Computed values

When a (001) film of CaRuO3 (about 8 Å thick) is calculated with HSE06, the net magnetization is 0.4 μB/atom. We ran r²SCAN on a slab cut parallel to the (100) plane of Ba2PtPd (~11 Å thick, indexed on the ordered crystal's axes, outermost Pd replaced by Au) and found that its workfunction is 2.6 eV. We ran PBEsol on the (100) surface of TmNi2P2 (I4/mmm) (3.8 Å thick film) and found that its mean nearest-neighbor separation is 2.287 Å, its slab thickness between the outermost nuclei is 2.111 Å and its min. internuclear distance is 2.174 Å. When a neutral Pd vacancy (4-fold site) in PdAgO2 (P2/m) (24-atom cell) is calculated with M08-HX, the computed largest gap near EF is 2.006 eV and the computed occupied-unoccupied gap is 0.000 eV. When the (11-20) surface of LaZnSi (P-6m2) (23.0 Å thick film) is calculated with GAM, the workfunction is 3.2 eV. We ran PBEsol on Rh_Hf^0 in HfRhP (P31m) (supercell size: 27 atoms, reference: pure elements) and found that its formation enthalpy is 2.3 eV. We ran PBEsol on Ga_Si in YMn2Si2 (I4/mmm) (5.56% Ga doping) and found that its lattice parameter a is 3.848 Å, its c-axis length is 10.27 Å, its mean dopant–neighbour distance over the 5 closest atoms is 2.423 Å and its atomic volume change ΔΩ/Ω0 is 0.597 %. When Mg4Se2I3Br (Cm) is calculated with r²SCAN+D3(BJ), the cell volume per atom is 27 Å³/atom. We ran HSEsol on a slab cut parallel to the (10-10) plane of Zr8NO2 (~12 Å thick, indexed on the ordered crystal's axes, outermost O replaced by S) and found that its D(E) averaged from about 0.2 eV below to about 0.2 eV above EF is 0.592 states/eV per atom. When Te_Ag in delafossite AgAlO2 (R-3m) (25% Te doping) is calculated with TASK, the spectral reflectance at 589 nm is 12.46 %, the index of refraction at 589 nm is 2.084, the extinction coefficient k at 589 nm is 0.106, the index of refraction at 193 nm is 1.831 and the extinction coefficient k at 193 nm is 0.823. We ran PET-MAD-S 1.6 (machine-learned potential) on CsRbBr2F2 (Cmcm) and found that its vt (polycrystal) is 1.449 km s⁻¹ and its Debye temperature derived from elastic moduli is 157.3 K. When S_O (site 5 of 5) in y-Y2Si2O7 (1 out of 28) is calculated with RS-DDH, the computed largest gap near EF is 7.647 eV and the computed occupied-unoccupied gap is 7.647 eV. We ran PBEsol on the (110) surface of WAs (I41md) (3.5 Å thick film) and found that its D(E) averaged from about 0.2 eV below to about 0.2 eV above EF is 1.140 states/eV per atom. We ran PBEsol on the (100) surface of CuSn2 (Pnma) (5.3 Å thick film) and found that its surface formation energy is 0.6 J m⁻². When MgZn6O7 (Cm) is calculated with HSE06, the computed largest gap near EF is 2.674 eV and the computed occupied-unoccupied gap is 2.674 eV. We ran HSE06 on Y4Se3STe2 (C2) and found that its Debye temperature derived from elastic moduli is 234.2 K.